{"compound": "alpha-quartz silica", "system": "P_Si-Va_O, charge +1, atom: Si with 3 O at 1.59 to 1.61 Å and 1 P at 2.42 Å, 1.2 Å from the defect", "method": "DFT (r2SCAN)", "Bader charge of Si (ground state) [e]": 3.04, "change in the Bader charge of Si (from the perfect crystal) [e]": -0.19}
{"compound": "Si(100)-(2×1) slab with one OH at the same end of every dimer in a row and one H at the opposite end", "system": "surface Si atom (bonded to O and Si, and to 2 F and N of the adsorbate; 0.4 Å below the adsorbate-free surface's top heavy atom) beside reacted NF3 (split into N (on Si) and 3 × F (on Si)), adsorbed at an areal density of 0.85/nm²", "method": "r2SCAN on r2SCAN+rVV10 geometries", "remark": "other products may be lower", "Bader charge of Si (ground state) [e]": 2.92, "Bader charge of Si (with the core hole, counting its charge) [e]": 2.56}
{"compound": "adsorbate-free β-Si3N4(0001)", "system": "surface Si atom (bonded to 3 N, and to C of the adsorbate; 0.2 Å below the adsorbate-free surface's top heavy atom; one of 3 alike) beside reacted InMe3 (split into In (on N) and 3 × CH3 (on Si)), adsorbed at an areal density of 0.67/nm²", "method": "r2SCAN on r2SCAN+rVV10 geometries", "remark": "the surface is metastable, as it has a lower form; other products may be lower", "Bader charge of Si (ground state) [e]": 2.98, "Bader charge of Si (with the core hole, counting its charge) [e]": 2.60}